[r2SCAN meta-GGA] Ta5C3N in Cm, (010) surface: surface energy σ = 1.9 J m-2